Computed values

According to B3LYP-D4/C-PCM with no outer waters, [Zn(H₂PO₄)₃(H₂O)₃]⁻ in aqueous solution (octahedral, singlet, ligand bound by 2 phosphoryl O and 1 phosphoryl OH, protonated at coordinated phosphoryl O and phosphoryl O ×5; ligand, in any protonation state: phosphate) has an internuclear distance between the most positively charged H and the O bonded to it of 0.973 Å, a ZPVE of 507.4 kJ mol⁻¹ and a CN of Zn of 6.
At the B3LYP-D4/C-PCM with no outer waters level, aqueous [Ce(NO2)(H2O)7]²⁺ (distorted capped square antiprismatic, doublet, ligand bound by 2 O; ligand, in any protonation state: nitrite) shows an internuclear distance between the most positively charged H and the O bonded to it of 0.971 Å, a ZPVE of 457.2 kJ mol⁻¹ and a CN of Ce of 9.
At the B3LYP-D4/C-PCM with no outer waters level, [WOCl₂(OH)₂(H₂O)]⁻ in aqueous solution (distorted octahedral, doublet) shows an internuclear distance between the most positively charged H and the O bonded to it of 0.972 Å, a ZPVE of 146.8 kJ mol⁻¹ and a CN of W of 6.
At the B3LYP-D4/C-PCM with no outer waters level, aqueous [Mn(C6H5O2)(H2O)4]⁺ (octahedral, sextet, ligand bound by 1 phenolic O and 1 phenolic OH, protonated at coordinated phenolic O; ligand, in any protonation state: catecholate) shows an internuclear distance between the most positively charged H and the O bonded to it of 0.971 Å, a ZPVE of 505.6 kJ mol⁻¹ and a CN of Mn of 6.
At the B3LYP-D4/C-PCM with no outer waters level, aqueous [Ge(C2H4O2)(OH)(H2O)]⁺ (distorted trigonal pyramidal, singlet, ligand bound by 1 carboxyl O, protonated at carboxyl O; ligand, in any protonation state: acetate) shows an internuclear distance between the most positively charged H and the O bonded to it of 0.975 Å, a ZPVE of 261.7 kJ mol⁻¹ and a CN of Ge of 3.
According to B3LYP-D4/C-PCM with no outer waters, aqueous [Te(C6H6O7)(OH)2(H2O)] (distorted octahedral, singlet, ligand bound by 1 alcohol O and 2 carboxyl O, protonated at carboxyl O ×2; ligand, in any protonation state: citrate) has an internuclear distance between the most positively charged H and the O bonded to it of 0.977 Å, a ZPVE of 472.8 kJ mol⁻¹ and a CN of Te of 6.
At the B3LYP-D4/C-PCM with no outer waters level, [Ga(C₇H₆N₂)(OH)(H₂O)₄]²⁺(aq) (octahedral, singlet, ligand bound by 1 ring N, protonated at ring N; ligand, in any protonation state: benzimidazole) shows an internuclear distance between the most positively charged H and the O bonded to it of 0.973 Å, a ZPVE of 616.0 kJ mol⁻¹ and a CN of Ga of 6.
At the B3LYP-D4/C-PCM with no outer waters level, the [Ce(SO₄)(OH)(H₂O)₇]⁺ cation in water (tricapped trigonal prismatic, singlet, ligand bound by 1 sulfuryl O; ligand, in any protonation state: sulfate) shows an internuclear distance between the most positively charged H and the O bonded to it of 0.970 Å, a ZPVE of 521.9 kJ mol⁻¹ and a CN of Ce of 9.
At the B3LYP-D4/C-PCM with no outer waters level, aqueous [Cu(C6H8N3O2)(H2O)] (distorted trigonal planar, singlet, ligand bound by 1 amine N and 1 ring N, protonated at ring N; ligand, in any protonation state: L-histidinate) shows an internuclear distance between the most positively charged H and the O bonded to it of 0.971 Å, a ZPVE of 457.9 kJ mol⁻¹ and a CN of Cu of 3.
At the B3LYP-D4/C-PCM with no outer waters level, aqueous [Ru(C3H2O4)(OH)(H2O)4]⁻ (octahedral, singlet, ligand bound by 1 carboxyl O; ligand, in any protonation state: malonate) shows an internuclear distance between the most positively charged H and the O bonded to it of 0.972 Å, a ZPVE of 440.7 kJ mol⁻¹ and a CN of Ru of 6.
At the B3LYP-D4/C-PCM with no outer waters level, [Zn(C₆H₁₈N₄)(H₂O)₂]²⁺(aq) (distorted octahedral, singlet, ligand bound by 4 amine N; ligand, in any protonation state: triethylenetetramine) shows an internuclear distance between the most positively charged H and the O bonded to it of 0.971 Å, a ZPVE of 824.4 kJ mol⁻¹ and a CN of Zn of 6.
At the B3LYP-D4/C-PCM with no outer waters level, aqueous [MoO(NO3)(OH)2(H2O)2] (distorted octahedral, doublet, ligand bound by 1 O; ligand, in any protonation state: nitrate) shows an internuclear distance between the most positively charged H and the O bonded to it of 0.973 Å, a ZPVE of 249.4 kJ mol⁻¹ and a CN of Mo of 6.
At the B3LYP-D4/C-PCM with no outer waters level, aqueous [Ba(H2PO4)(H2O)8]⁺ (capped square antiprismatic, singlet, ligand bound by 1 phosphoryl O, protonated at phosphoryl O ×2; ligand, in any protonation state: phosphate) shows an internuclear distance between the most positively charged H and the O bonded to it of 0.973 Å, a ZPVE of 594.4 kJ mol⁻¹ and a CN of Ba of 9.
According to B3LYP-D4/C-PCM with no outer waters, [Ce(C₃H₆NO₂)(H₂O)₇]²⁺(aq) (capped square antiprismatic, doublet, ligand bound by 1 amine N and 1 carboxyl O; ligand, in any protonation state: L-alaninate) has an internuclear distance between the most positively charged H and the O bonded to it of 0.970 Å, a ZPVE of 688.9 kJ mol⁻¹ and a CN of Ce of 9.